Calculated properties

IrIn2BiO8 in Cmmm, -1.6% biaxial strain in the (001) plane; r2SCAN; volume: 12.5 Å³/atom
SnGe4Si7 in Cm; GW (G0W0@PBE) (remark: doubtful); calculated smallest direct gap: 0.747 eV
Pd2PtB2 in C2, no. 5; HSE06; calculated band gap: 0.00 eV
NiGa3 in P42/mnm, no. 136; SOGGA; formation energy: -0.25 eV/atom
La3CuO6 in P2/m; SevenNet-0+D3(BJ) (machine-learned potential); volume: 14.7 Å³/atom
Ti2MnPt2CuIn2 in P-4m2, no. 115, at the lattice parameters of Ti2MnPt2CuAl2; PBEsol; density of states within about 0.2 eV of the Fermi level: 0.549 states/eV per atom; shear modulus (Hill average): 54.39 GPa; Young's modulus (Hill average): 153.3 GPa; elastic constant C11: 415.8 GPa; elastic constant C12: 152.3 GPa; elastic constant C13: 278.6 GPa
BaGe3O4 in P-62c, no. 190; HSE06; calculated smallest direct gap: 3.072 eV; hole mass (harmonic mean over directions): 0.775 m_e
WTe3 in Cmcm, no. 63, under +3.6% shear between [001] and [100]; rVV10; density of states within about 0.2 eV of the Fermi level: 0.448 states/eV per atom; energy relative to the unstrained cell: 5.376 meV/atom; shear stress: 1.771 GPa